According to PBEsol on HSE06 geometries, the B(Si)–O(N) complex in sinoite (Si₂N₂O) (charge +1, spin 1/2, about C1 symmetry, nucleus: Si with 1 O at 1.60 Å and 3 N at 1.69 to 1.82 Å, 1.82 Å from the atom with the most spin) (remark: the isotropic part lacks core polarization) has an isotropic ²⁹Si hyperfine parameter A_iso of 14.6 MHz and an anisotropic ²⁹Si hyperfine constant b (A∥ = a + 2b) of 0.14 MHz.
According to r2SCAN+rVV10, potassium-doped Hf₀.₅Zr₀.₅O₂ in the polar Pca2_1 phase, K on 6.25% of cation sites with compensating V_O on 4.69% of O sites (unstressed, disorder represented by a single Hf₁₅Zr₁₅K₂O₆₁ quasirandom cell) (remark: a more distorted form of the stress-free polar phase is lower) has an average low-frequency dielectric constant at constant strain of 22.2, an ε11^S (static, a = long axis) of 20.0, an ε22(0), electronic plus ionic, at fixed strain of 22.6 and an εc at fixed strain (static, polar axis) of 23.8.
At the r²SCAN level, an O atom (bonded to 2 Ga and 1 Zn; 3.10 Å from the defect) at interstitial H (charge +1; as a hydroxyl; nearest metals Zn at 2.5 Å, Ga at 2.5 Å, Zn at 2.5 Å, Zn at 2.6 Å and Ga at 2.8 Å) in a-GaZnO (Ga:Zn = 1:1) (remark: not checked against measurements; a learned potential made the glass; includes a lasting rearrangement of the glass; without the cell's charged background, about 0.2 eV higher per unit of positive charge; with the core hole its sign may differ) shows an O 1s BE shift (initial state only) vs. mean O BE of the defect-free film of 0.01 eV and an O 1s binding energy shift in the initial-state approximation, relative to the same atom without the defect of 0.11 eV.
At the GGA-PBEsol level, perovskite SrTiO3 with 2 Na for Sr and 1 O vacancy in 8 formula units (lowest arrangement found, stress-free, space group P1, pseudocubic axes a ≤ b ≤ c) (remark: not checked against measurements; its symmetry isn't settled; omits the quantum motion that keeps real SrTiO3 non-polar; includes local shifts around the defects) shows an average polar displacement of Ti along a of 0.015 Å, an average polar displacement of Ti along b of 0.061 Å and a mean polar displacement Δ_Ti along c of 0.049 Å.
According to HSE, the Hf(Y)–N(O) complex in cubic Y₂O₃ (No. 206) (lowest formation energy configuration for each q) (remark: the supercell may bias an open shell's anisotropy; unreliable, as a carrier is only weakly bound; not checked against measurements) has a minimum principal component of the elastic dipole tensor, charge state -1, Fermi level at the valence band maximum (positive for expansion) of -3.6 eV, an intermediate principal value of the elastic dipole tensor (positive = expansive) for charge state -1, Fermi level at the VBM of -1.5 eV and a P1 in the -1 charge state for EF = Ev (elastic dipole principal values ordered P1 ≥ P2 ≥ P3, positive for dilatation of the crystal) of -0.6 eV.
According to HSE, the W(Hf)–Hᵢ complex in ordered Hf₀.₅Zr₀.₅O₂ (No. 7) (overall spin moment 1 μB when the defect charge is -2, 0 μB when it is -3, metastable arrangement when it is -3) (remark: such values missed their lab check) has a lattice relaxation energy in charge state -2, starting from the relaxed structure of charge state -3 of 0.79 eV, a Huang-Rhys parameter for charge state -2, from the relaxed geometry of charge state -3 of 23, an effective phonon energy at charge -2, -2/-3 configuration coordinate of 26 meV, a lattice relaxation energy in charge state -3, starting from the relaxed structure of charge state -2 of 0.70 eV, a Huang-Rhys parameter for charge state -3, from the relaxed geometry of charge state -2 of 20 and an effective phonon energy at charge -3, -2/-3 configuration coordinate of 25 meV.
According to DD-PBE0 + transition-state theory with r2SCAN prefactors, H_i in a-In-Mg-O (In:Mg = 5:1) (sample-averaged value) (remark: a learned potential made the glass; the activation energy is too high, to judge by measurements on In-Ga-Zn oxides) has a log10 D_eff [cm²/s] (T = 100 °C, EF = CBM, trapping at q = -1) of -18.2, a log10 D_eff [cm²/s] (T = 200 °C, EF = CBM, trapping at q = -1) of -14.7, a log10 D_eff [cm²/s] (T = 300 °C, EF = CBM, trapping at q = -1) of -12.5 and a log10 D_eff [cm²/s] (T = 400 °C, EF = CBM, trapping at q = -1) of -10.9.
At the r2SCAN ΔSCF on r2SCAN+rVV10 geometries level, a C atom (bonded to H and 2 C; one of 3 alike) of intact adsorbed pyridine on pristine InP(110) (coverage = 0.68/nm2) (remark: not checked against measurements) shows an initial-state part of the C 1s shift (relative to C bonded to H and 2 C in gaseous pyridine, a mean over 3 such atoms) of 1.24 eV.
At the RPBE//rev-vdW-DF2 level, the reaction ZrF4* + Al* → ZrF3* + AlF* on Al-terminated D023-ZrAl3(110) (remark: this method puts whole depositions too far uphill) shows a reaction energy E_rxn, non-interacting separate adsorbates of 0.69 eV.
According to r²SCAN, an O atom (bonded to 1 In and 3 Zn; 3.78 Å from the defect) at an O vacancy holding one H (charge -1; as H on metal; the missing O was bonded to 1 In and 3 Zn; nearest metals Zn at 1.7 Å, Zn at 1.9 Å, In at 2.1 Å, Zn at 2.6 Å and Zn at 2.9 Å) in amorphous In-Zn oxide (In:Zn = 1:5) (remark: not checked against measurements; a learned potential made the glass; it may ionize in a larger cell; metals trap two of the electrons, and in HSE06 such forms are almost never as stable as charge +1; without the cell's charged background, about 0.2 eV higher per unit of positive charge; with the core hole its sign may differ) has an O 1s BE shift (initial state only) vs. mean O BE of the defect-free film of 0.22 eV and an O 1s binding energy shift in the initial-state approximation, relative to the same atom without the defect of -0.24 eV.
According to RPBE//r2SCAN+rVV10, the reaction SnH2* → Sn* + H2(g) (elimination from an adsorbed fragment; the group's H leaves with one of its own H atoms) bridging the two atoms of one dimer (Si and Si) on otherwise clean Si(001)-2×1 (2.36 nm² cell) (remark: not checked against measurements) has a ΔE_rxn (separated products) of -0.17 eV.
According to HSE06 ΔSCF on r2SCAN geometries, the F(C)–Ge(Si) complex in 4H-SiC (No. 186) (4H polytype, charge +1, on the C site with 4 Si at 1.89 Å and the Si site with 4 C at 1.89 to 1.90 Å, atom: Ge with 3 C at 1.95 to 2.05 Å, part of the defect) (remark: such values missed their lab check) has a Ge 2p core-level shift with respect to Ge_Si in the 0 charge state of -0.12 eV.
At the HSE06 on r2SCAN geometries level, an O atom (bonded to 2 In and 2 Zn; 2.90 Å from the defect) at an O vacancy holding one H (charge -1; as H on metal; the missing O was bonded to 1 In and 3 Zn; nearest metals Zn at 1.9 Å, Zn at 2.1 Å, In at 2.3 Å, Zn at 2.4 Å and Zn at 2.8 Å) in a-InZnO (In:Zn = 1:2) (remark: such values missed their lab check; a learned potential made the glass; it may ionize in a larger cell; metals trap two of the electrons, and in HSE06 such forms are almost never as stable as charge +1) shows a ¹⁷O quadrupole coupling constant (C_Q) of 2.48 MHz.
According to r2SCAN+rVV10//rev-vdW-DF2, the dissociation of adsorbed MoF₅ into adsorbed MoF₄ and F on F-precovered Mo(110) (10.7 F atoms per nm²) (1.12 nm² of surface per periodic cell) (remark: the same calculation in rev-vdW-DF2 missed its lab check on clean surfaces' barriers; the layer rearranges into a higher form than its reference, and a lower one may exist; an adsorbed state may be short-lived; it may split as it lands; the layer has a lower arrangement that the search missed) has an activation energy from the adsorbed reactant of 0.22 eV.
According to HSE06-D3(BJ)//r2SCAN+rVV10, a neutral Te atom on Si's site in clean Si(001)-2×1 (2.36 nm² cell) (remark: r2SCAN+rVV10 missed its lab check; a structure isn't fully relaxed; includes a rearrangement of the surface; its electronic state is in doubt; may include the trapping of the dopant's carrier) has a segregation energy to the first (top) atomic layer from the 9th (negative = energetically favored) of -3.53 eV, an E_seg, 9th → 3rd layer, under a dimer row (negative if favorable) of -1.01 eV and a layer-9-to-layer-4 segregation energy, beneath-dimer-row position, negative values favour segregation of -1.34 eV.
According to r²SCAN, the N(O)–Sr(Hf) complex in o-HfO₂ (No. 29) (charge +2, at a 3-fold site of O, C1 symmetry, local vibrational mode: the 2nd highest of 2, an asymmetric O-N-O stretch) (remark: its lab check passed, but had no case like this) has an isotopic shift in harmonic frequency on replacing the defect's ¹⁴N with ¹⁵N of -18.1 cm-1 and a Δω_harm (¹⁶O → ¹⁸O at an O site 1.37 Å from the defect N) of -15.7 cm-1.
According to PBEsol on HSE06 geometries, an O vacancy (charge 0; 4.7 Å into the amorphous Si4O5N2 from the interface; nearest its centre are Si at 1.4 Å, Si at 1.4 Å and O at 2.4 Å) in a stack of Si₄O₅N₂/Si(001) interface (remark: atoms' shifts narrowly missed their lab check; one small model of the interface) has a defect-induced initial-state Si 2p binding-energy shift for one atom 1.4 Å from the defect center (lower-valued of 2 site types at that distance) of -0.03 eV, a defect-induced Si 2p XPS binding energy shift in the initial-state approximation for the one atom of the higher-valued of 2 types located 1.4 Å from the center of the defect of 0.05 eV, a defect-induced initial-state ΔEB(O 1s) for one atom at a distance of 2.4 Å from the defect center of 0.08 eV, a defect-induced initial-state ΔEB(O 1s) for one atom at a distance of 2.5 Å from the defect center of 0.09 eV, a defect-induced initial-state ΔEB(N 1s) for one atom at a distance of 2.5 Å from the defect center of 0.19 eV and a defect-induced initial-state ΔEB(N 1s) for one atom at a distance of 2.6 Å from the defect center of 0.08 eV.
According to r2SCAN on HSE06 geometries, the Zn(Ga)–Hᵢ complex in beta-Ga₂O₃ (No. 12) (charge +1, spin 1/2, on the Ga site with 4 O at a mean 1.84 Å, about C1 symmetry, nucleus: Zn with 4 O at 1.84 to 2.04 Å, part of the defect, 2.01 Å from the atom with the most spin) (remark: the isotropic part lacks core polarization) has an isotropic part of the zinc-67 hyperfine coupling of -13.6 MHz and a ⁶⁷Zn dipolar hyperfine coupling T (A∥ = a_iso + 2T) of -2.16 MHz.
According to ωB97M-V//ωB97X-D3(BJ), gaseous NbF4(NHMe2) (name: (dimethylamine)tetrafluoroniobium) (remark: not checked against measurements; a ground state's spin is unsure) has an AEA of 0.59 eV.
According to r2SCAN+rVV10, a surface Ru atom (bonded to 2 H and 9 Ru; level with the adsorbate-free surface's top heavy atom) beside reacted SiH2(NHtBu)2 (turned into C8H23N2Si (with H from the slab, on Ru)) on Ru(0001) with one fcc-bound H atom per top-layer Ru atom (coverage = 0.63/nm2) (remark: other products may be lower) has a Ru-H bond length (min) of 1.87 Å, a maximum Ru–H bond length of 1.88 Å, a min. Ru-Ru bond distance of 2.59 Å and a max. Ru-Ru bond distance of 2.71 Å.
At the HSE06//r2SCAN+rVV10 level, the removal of one surface atom as GaF3(g) on GaN(101̄0) with 6.1 × 10¹⁴ HF cm⁻² adsorbed, terminated by one F on each top Ga and one H on each top N (simulation cell with a 0.99 nm² cross-section parallel to the surface) (remark: not checked against measurements; a rebuilt layer, which a real surface needn't reach; an upper bound) shows a ΔE_rem (minimum over sites found, any ligands supplied by the surface) of 1.74 eV.
According to r2SCAN with a full core hole, an O atom (neighbours Ga at 1.88 Å (which has 4 O), Zn at 1.93 Å (4 O), Zn at 2.09 Å (4 O), Zn at 2.10 Å (4 O); 1.54 Å from the defect) at an O vacancy (charge +2; the missing O was bonded to 1 Ga and 3 Zn; nearest metals Zn at 1.8 Å, Zn at 2.1 Å, Zn at 2.3 Å, Ga at 2.5 Å and Zn at 3.2 Å) in a-GaZnO (Ga:Zn = 1:5) (remark: such values missed their lab check; a learned potential made the glass) has an O K-edge onset energy relative to that of the same atom in the defect-free cell of 0.31 eV and a centre-of-gravity shift of the O K-edge absorption spectrum with respect to the same atom in the defect-free cell of 0.02 eV.
At the r2SCAN on HSE06 geometries level, Co(Al) in AlN (charge 0, spin 2, about Cs symmetry, nucleus: Al with 4 N at 1.89 to 1.91 Å, 3.06 Å from the atom with the most spin) shows a ²⁷Al quadrupolar coupling constant of 2.87 MHz and a net spin within the atom's Voronoi cell of 0.011 electrons.
According to rev-vdW-DF2 on r2SCAN+rVV10 geometries, one H2 molecule in vitreous In₂O₃ (most stable location in one simulation box, center-to-nearest-atom distance in undisturbed glass: 2.14 Å, shortest contact: H···O 1.98 Å) (remark: not checked against measurements; a learned potential made the glass; for the intact gas, which may also react with the glass) has a solution energy (relative to the free gas, negative if bound) of 0.64 eV.
At the r²SCAN level, interstitial C paired with Ni substituting for Cu in Cu (No. 225) (108-site supercell, pair separation 3.13 Å, 3 common host neighbors, C coordinated by 6 Cu) shows a shortest C-Cu interatomic distance of 1.91 Å.
According to r2SCAN+rVV10//rev-vdW-DF2, dissociation of CO from adsorbed Ir(acac)(CO)₂, leaving Ir(acac)(CO)* and CO*, on Ir(211) with 2.2 Si per nm² precovered (1.82 nm² cell, acac: acetylacetonate) (remark: the same calculation in rev-vdW-DF2 missed its lab check on clean surfaces' barriers; it binds differently on the clean surface) has a change in transition-state energy from the clean surface, with both energies relative to the gas of 1.12 eV.
At the binary-encounter-Bethe (BEB) theory on Hartree-Fock orbitals with an ωB97M-V threshold level, gaseous BCl(OMe) (name: chloro(methoxo)boron) (remark: this method missed its lab check) shows a maximum of the total ionization cross section σ_ion(E) for electron collisions of 8.90 Å².
According to PBEsol on r2SCAN geometries, amorphous Ru₈₀P₂₀ with one Ru atom replaced by In (averaged over sites) (remark: not checked against measurements; a learned potential made the glass) has a substitutional defect formation energy (bulk In and bulk Ru reservoirs) of 0.34 eV.
According to DD-PBE0 on HSE06 geometries, Re(Si) in β-Si₃N₄ (charge 0, spin 1/2, about Cs symmetry, nucleus: Si with 4 N at 1.72 to 1.74 Å, 3.31 Å from the atom with the most spin, mean of 2 alike) (remark: the isotropic part lacks core polarization) has an isotropic ²⁹Si hyperfine parameter A_iso of -29.9 MHz and an anisotropic ²⁹Si hyperfine constant b (A∥ = a + 2b) of -1.92 MHz.
According to HSE, N on O's site with added F near the interface of amorphous Al2O3 on amorphous InGaZnO4 (0.2 Å into the amorphous InGaZnO4 from interface 1) (remark: one site in one model; includes a wider rearrangement of the stack; its depth differs with its charge; not checked against measurements) has a passivation reaction energy at the midgap Fermi level of amorphous InGaZnO₄, chemical potential set by F₂ molecules (negative if exothermic) of -2.95 eV and a ΔE_pass for HF → passivated defect + 1/2 H₂, EF at midgap of a-InGaZnO₄ (negative = exothermic) of -0.05 eV.
At the transition-state theory on rev-vdW-DF2//r2SCAN+rVV10 level, the reaction GeH4(g) → GeH3* + H* (dissociative adsorption; GeH3 goes to the In atom and H to the As atom) at two bonded surface atoms (bare In and bare As) on clean InAs(110) (1.57 nm² cell) (remark: r2SCAN+rVV10 missed its lab check on barriers) shows a log rate (base 10, s⁻¹ per free site) with the gas at 1 Torr as the initial state, at 400 °C of -3.3, a log rate (base 10, s⁻¹ per free site) with the gas at 1 Torr as the initial state, at 550 °C of -2.0, a log rate (base 10, s⁻¹ per free site) with the gas at 1 Torr as the initial state, at 700 °C of -1.0, a log10 k_ads→TS (k in s⁻¹) at 400 °C of 4.1 and a log10 k_ads→TS (k in s⁻¹) at 550 °C of 5.6.
At the HSE06 ΔSCF on r2SCAN+rVV10 geometries level, a surface O atom (bonded to 2 Si, and to Hf of the adsorbate; level with the adsorbate-free surface's top heavy atom; one of 2 alike) beside the adsorbed product of the step HfCl4 → HfCl3* + Cl* on α-quartz SiO₂(0001) with Si–O–Si bridges closing the surface and no hydroxyls (coverage = 0.70/nm2) (remark: its lab check passed, but had no case like this; the product may have lower forms) shows a BE(O 1s) relative to E_vac of the surface prior to adsorption (single-line experimental calibration) of 538.99 eV and a ΔEB(O 1s) relative to the substrate line of 0.69 eV.